Calculations on cleavage of Si$_{2}$Cl$_{6}$* into SiCl$_{2}$SiCl$_{3}$* + Cl* on a C54-type TiSi$_{2}$(111) slab terminated by Si and pre-covered by 8.8 Cl per nm² (simulation cell of 1.36 nm² in the surface plane) with RPBE//rev-vdW-DF2 (remark: the layer has a lower arrangement that the search missed; the surface itself rearranges; counts from the reactant's rearranged layer; the search may have missed a lower arrangement of the layer; may include a further rebuilding of the surface; it binds differently on the clean surface) yield a difference in gas-referenced transition-state energy between the covered and clean surfaces (covered − clean) of 2.18 eV.
Calculations on the band of the O-H stretch of hydrogen-bonded OH bonded to Si (one mode per cell) at the reacting site before the step O-Hf(OMe)3* → O-HfH(OMe)2* + H2C=O (earlier: Hf(OMe)4 monomer binds at O-H and loses OMe as MeOH) on α-cristobalite SiO2(101) with 4.9 single silanols per nm² (1.6 nm² cell) with DFT-PBEsol (remark: such values missed their lab check in r2SCAN+rVV10) yield a harmonic wavenumber of 3215 cm⁻¹.
Calculations on the etch step Br2(g) → Br (on a further Si) + Br (on a further Si), with the surface's Si-Si parted (the first reaction of Br2 near the Si-Si back bond of (*Si)SiF3; once the site has reacted with 2 F2) on Si(100)-(2×1), with one F on each dimer atom (1.18 nm² cell) with r2SCAN+rVV10 (remark: not checked against measurements) yield an adsorption energy ΔE$_{ads}$ of the unreacted species (more negative = more strongly bound) of -0.27 eV and an energy of the product state with respect to the non-interacting reactants of -2.86 eV.
Calculations on SiH$_{2}$Cl$_{2}$* → SiHCl$_{2}$* + H* on Br-precovered, Si-terminated NbSi$_{2}$(10-12) (6.5 Br/nm²) (simulation cell of 1.53 nm² in the surface plane) with optB88-vdW//rev-vdW-DF2 (remark: not checked against measurements; the surface itself rearranges; an adsorbed state may be short-lived) yield a reaction energy E$_{rxn}$, non-interacting separate adsorbates of 0.52 eV.